DFT results

crystal; symmetry; system; method; result
tetragonal Ca2Pd4Ga3Si; P-4m2, #115; -; r2SCAN; "⟨V_Bader⟩(Ca) 13.8 Å³; ⟨V_Bader⟩(Pd) 22.5 Å³; ⟨V_Bader⟩(Ga) 16.5 Å³; ⟨V_Bader⟩(Si) 17.0 Å³"
tetragonal Ca8InN4; I4/m, #87; -; r2SCAN; "calcium 3d density of states at the Fermi energy per eV per calcium atom 0.14; indium 5s density of states at the Fermi energy per eV per indium atom 0.024; indium 5p density of states at the Fermi energy per eV per indium atom 1.10; nitrogen 2p density of states at the Fermi energy per eV per nitrogen atom 0.055"
orthorhombic CaTiO3; Cmcm, #63; -; r2SCAN; "electron occupation of the 3d subshell per titanium atom 2.0; occupied Ti 3d band centre relative to the VBM -3.28 eV; electron occupation of the 2p subshell per oxygen atom 5.1; occupied O 2p band centre relative to the VBM -2.20 eV"
rhombohedral ordered Mg0.75Zn0.25O; R-3m, #166; -; r2SCAN; me* 0.38 m₀
tetragonal ScRh2Si2; I4/mmm, #139; -; r2SCAN; "electron occupation of the 3d subshell per scandium atom 1.8; centroid of the occupied Sc 3d PDOS (EF = 0) -2.22 eV; electron occupation of the 4d subshell per rhodium atom 8.4; centroid of the occupied Rh 4d PDOS (EF = 0) -3.52 eV; electron occupation of the 3p subshell per silicon atom 2.9; centroid of the occupied Si 3p PDOS (EF = 0) -4.19 eV"
orthorhombic ordered NiSn0.5Ge0.5; Pbcm, #57; -; HSE06; calculated Eg 0.00 eV
MgRhPt6; P4/mmm; -; r2SCAN; "electronic density of states N(EF) with SO coupling 1.15 per eV per atom; cohesive energy including spin-orbit coupling 5.03 eV atom⁻¹"
monoclinic CsRbF3; Cm, #8; -; r2SCAN; volume 22.3 Å³/atom
orthorhombic WRhB; Cmcm, #63; -; r2SCAN; "shear modulus μ 139 GPa; E 364 GPa; Poisson's ratio ν 0.31; D_calc 14.2 g cm⁻³; bulk modulus of elasticity 314 GPa; universal anisotropic index 1.6"
orthorhombic CoAuSnSe3; Cmcm, #63; Mössbauer hyperfine parameters of 119Sn; r2SCAN; "Sn Mössbauer isomer shift with respect to CaSnO3 or SnO2 2.50 mm/s; Mössbauer quadrupole splitting of tin 1.11 mm/s; electric field gradient Vzz at Sn -11.8 ×10²¹ V/m²; tin electric field gradient (EFG) asymmetry parameter 0.90"
NiPt3Zn2; P4/mmm; -; r2SCAN; volume 13.8 Å³/atom
cubic VCoIrAl; F-43m, #216; -; r2SCAN; "V-projected spin moment magnitude from a calculation with spin-orbit coupling 0.49 μB; Co-projected spin moment magnitude from a calculation with spin-orbit coupling 1.60 μB; total spin magnetic moment with spin-orbit coupling 2.00 μB per formula unit"